Simulation summary

Q: What does PBEsol give for SiGe3 in Imm2?
A: The unit cell dimension a is 3.960 Å, the cell length b is 13.06 Å, the unit cell dimension c is 6.848 Å, the density is 4.612 g cm⁻³, the mean nearest-neighbour (NN) spacing is 2.406 Å and the d$_{min}$ (non-H atoms only) is 2.398 Å.

In experiments on TlI (Cmcm), the electron affinity is 3 eV.
Task: estimate the HSE06@PBE result for the (110) CsCl-type TlI surface (film thickness 14.9 Å).
Answer: electron affinity (EA) 3.60 eV

Task: estimate the PET-OMat-S (machine-learned potential) result for ordered Ti$_{0.5}$Zr$_{0.5}$O$_{2}$ in No. 113.
Answer: average volume per atom 11.9 Å^3/atom

Task: estimate the RPBE result for the (100) SnSi$_{2}$Ge$_{3}$ surface in No. 119 (8.1 Å film with H-terminated surfaces).
Answer: VBM depth below vacuum 4.26 eV

Task: estimate the PBE+D3(BJ) result for the (10$\bar{1}$0) Si$_{2}$CGe surface in No. 186 (film thickness 8.8 Å).
Answer: calculated band-gap energy 0.00 eV

Task: estimate the LAK result for a neutral O interstitial in IrO2 in P42/mnm (24-atom cell, O-rich) (remark: doubtful: it includes the strain energy of another functional's geometry).
Answer: E$_{f}$ 3.83 eV

Task: estimate the HSE06@PBE result for a free-standing 2D crystal of ZrHfS$_{2}$Se$_{2}$ in No. 12 (2 ML).
Answer: calculated band-gap energy 1.22 eV

Q: What does PBEsol give for a Pb-for-Bi substitution (Pb$_{Bi}$) in BiAgK$_{2}$Sb$_{2}$ in No. 115 (site fraction 1/4) (remark: doubtful)?
A: The DOS within ~0.4 eV of E$_{F}$ is 0.247 states/eV per atom.

Task: estimate the PET-OMat-S (machine-learned potential) result for Ti2CoNiSi2 in Pmn21.
Answer: heat of formation -0.82 eV per atom

Q: What does PBE give for a Nb-for-Sc substitution (Nb$_{Sc}$) in ScSrB$_{4}$C$_{4}$ in No. 83 (site fraction 1/4) (remark: doubtful: it includes the strain energy of another functional's geometry)?
A: The substitution energy E$_{sub}$ is 2.16 eV.

Task: estimate the PBEsol result for a P-for-C substitution (P$_{C}$) (next to 3 Si and 1 W) in WSiC$_{2}$ in No. 156 (25% P doping).
Answer: DOS within ~0.4 eV of E$_{F}$ 0.432 states/eV per atom

Q: What does PBE give for GaAlTeO6 in P-421m?
A: The directional harmonic mean hole mass ⟨1/m$_{h}$*⟩⁻¹ is 1.435 m₀, the polycrystalline shear modulus in the Voigt-Reuss-Hill approximation is 110.7 GPa, the Young's modulus E in the Hill approximation is 277.6 GPa, the elastic tensor component C$_{11}$ is 255.2 GPa and the elastic tensor component C$_{12}$ is 140.6 GPa.

Task: estimate the PET-MAD-S 1.6+D3(BJ) (machine-learned potential) result for the (11$\bar{2}$0) Sr$_{2}$OS surface in No. 166 (film thickness 7.9 Å).
Answer: surface energy σ 0.91 J/m2

Q: What does SevenNet-0 (machine-learned potential) give for InNaF$_{4}$ in No. 166?
A: The average volume per atom is 13.4 Å^3/atom.

As measured, bulk MgO (NaCl type, Fm-3m) has a band gap of 8.0 eV.
Task: estimate the PBEsol result for the (001) surface of MgO in Fm-3m (10.5 Å film).
Answer: calculated band-gap energy 3.66 eV

Task: estimate the rSCAN result for a neutral Sb interstitial in LiSb in P4/mmm (32-atom cell, Li-rich) (remark: doubtful: it includes the strain energy of another functional's geometry).
Answer: E$_{f}$ 2.90 eV

Q: What does PET-MAD-S 1.6 (machine-learned potential) give for Se substituting for Sb in zinc-blende InSb in F-43m (1 in 16)?
A: The substitution energy E$_{sub}$ is -0.50 eV.

Task: estimate the LDA result for ordered Mg$_{0.5}$Cd$_{0.5}$Te in No. 156.
Answer: unit cell dimension a 4.528 Å, unit cell dimension c 7.393 Å, density 4.956 g cm⁻³, mean nearest-neighbour (NN) spacing 2.768 Å and shortest interatomic distance 2.759 Å

Task: estimate the LDA result for the (010) surface of HfTiO4 in P21/c (9.5 Å film) (remark: doubtful: it includes the strain energy of another functional's geometry).
Answer: surface energy σ 1.25 J/m2

Task: estimate the PBE result for a neutral Zn vacancy (V$_{Zn}$) (site 2 of 3) in Zn$_{3}$HgMgS$_{5}$ in No. 8 (30-site supercell, all Δμ = 0 relative to the elemental phases).
Answer: E$_{f}$ 4.12 eV

Task: estimate the PBE result for Nb$_{2}$CN in No. 38.
Answer: DOS within ~0.4 eV of E$_{F}$ 0.505 states/eV per atom

Q: What does LDA give for a neutral N interstitial (N$_{i}$) in PdPtGeSi in No. 31 (32-site supercell, all Δμ = 0 relative to the elemental phases) (remark: doubtful: it includes the strain energy of another functional's geometry)?
A: The E$_{f}$ is 1.51 eV.

Q: What does PET-MAD-S 1.6 (machine-learned potential) give for the (110) chalcopyrite MgSiN$_{2}$ surface (film thickness 6.5 Å)?
A: The surface energy σ is 2.20 J/m2.

Q: What does TPSS give for a Pb-for-Ga substitution (Pb$_{Ga}$) (site 2 of 3) in ordered Ga$_{0.375}$Al$_{0.625}$N in No. 156 (16.7% Pb doping) (remark: doubtful: the moment doesn't fit the electron count, so bands are partly filled on this k-mesh)?
A: The total spin moment per cell is 0.812 Bohr magnetons and the largest local spin magnetic moment μ$_{spin}$ is 0.262 Bohr magnetons.